compound & symmetry & case & method & result \\
\hline
ZrSnS2Se2 & P3m1 & -2.4% biaxial strain in the (0001) plane & LDA & calculated VBM–CBM gap 0.17 eV \\
tetragonal Fe1 Ge1 Pb1 & P4$_2$/mcm, No. 132 & - & PBEsol+DMFT & calculated VBM–CBM gap 0.00 eV \\
hexagonal As2 Ge1 O7 & P6$_3$/m, No. 176 & - & DD-r²SCANH & calculated VBM–CBM gap 6.59 eV \\
rhombohedral Cl2 Ge1 Y2 & R$\bar{3}$m, No. 166 & - & r²SCAN+D3(BJ) & lattice parameter along the a axis 4.057 Å; c-axis length 27.60 Å; density 4.069 g/cm3; average nearest-neighbor distance 2.818 Å \\
hexagonal Au1 In3 La3 Pt2 & P$\bar{6}$2m, No. 189 & - & PBEsol+SOC & calculated VBM–CBM gap 0.00 eV \\
tetragonal Mn1 Na3 O4 & I$\bar{4}$2m, No. 121 & - & DD-RSH-CAM & net spin moment 0.25 μ_B/atom \\
monoclinic Co1 Mn1 Ni2 Pd2 & P2/m, No. 10 & +1.5% uniaxial strain along [010] & HSE06 & DOS near E$_F$ (about ±0.2 eV) 0.226 states/eV per atom; spin polarization ratio near the Fermi energy -15.08 %; maximum site-projected spin moment 4.132 μ_B \\
C4H5N3Se5 & P-1 & - & vdW-DF-C09 & electron effective mass 1.46 mₑ \\